| Crystal | System | Theory | Remark | Energy of the activated complex relative to the reactant in the gas phase [eV] |
|---|---|---|---|---|
| the reaction HCOOH* → CHOH* + O* on Ru(10-15) precovered with 1.8 PhEt per nm² | 1.69 nm² cell, PhEt: ethylbenzene | r2SCAN+rVV10//rev-vdW-DF2 | the same calculation in rev-vdW-DF2 missed its lab check on clean surfaces' barriers; any barrier to entering the layer is left out | -0.67 |